Simulation summary

Within PBE, ZrCd3 (Pm-3m) is found to have a density of electronic states g(E) within roughly 0.2 eV on either side of the Fermi level of 0.824 states/eV per atom, a ⟨vF⟩ of 3.896 10⁵ m/s, a GH of 31.66 GPa, a VRH Young's modulus of 83.54 GPa, a C11 of 97.64 GPa and a C12 of 66.80 GPa.
Ga2NAs (P3m1) (+2.4% biaxial strain in the (0001) plane, other dimensions held) was studied in PBEsol, where its density of electronic states g(E) within roughly 0.2 eV on either side of the Fermi level equals 0.141 states/eV per atom, its strain energy equals 12.35 meV per atom and its half-trace of the in-plane stress tensor (compression negative) equals 4.724 GPa.
Co3Fe (Pm-3m) was studied in LDA (remark: not the ground state), where its density of electronic states g(E) within roughly 0.2 eV on either side of the Fermi level equals 1.977 states/eV per atom, its ⟨vF⟩ equals 2.365 10⁵ m/s, its spin polarization near the Fermi level equals 26.54 %, its GH equals 157.1 GPa, its VRH Young's modulus equals 368.3 GPa and its C11 equals 317.4 GPa.
Ag2In2Sn (Cm) (+2% biaxial strain in the (100) plane) was studied in PBE (remark: doubtful: the k-mesh, or the interpolation on it, may be too coarse), where its density of electronic states g(E) within roughly 0.2 eV on either side of the Fermi level equals 0.402 states/eV per atom.
TiReSe4 (P-6m2) (at 1 GPa) was studied in PBE+D3(BJ), where its density of electronic states g(E) within roughly 0.2 eV on either side of the Fermi level equals 0.754 states/eV per atom and its spin polarization near the Fermi level equals 23.82 %.
Within PBEsol, MgH2 (Fm-3m) is found to have a density of electronic states g(E) within roughly 0.2 eV on either side of the Fermi level of 0.084 states/eV per atom and an energy relative to the rutile phase of 90.10 meV per atom.
Mn2SbBr (R3m) was studied in PBEsol, where its density of electronic states g(E) within roughly 0.2 eV on either side of the Fermi level equals 0.509 states/eV per atom, its ⟨vF⟩ equals 2.538 10⁵ m/s and its maximum local spin moment equals 3.005 Bohr magnetons.
lithium indate (P4/mmm) (at 20 GPa) was studied in LDA, where its density of electronic states g(E) within roughly 0.2 eV on either side of the Fermi level equals 0.051 states/eV per atom.